First-principles data

We ran r2SCAN meta-GGA on Al2S2Se [I41md, no. 109] and found that its conduction-band effective mass is 0.40 m₀.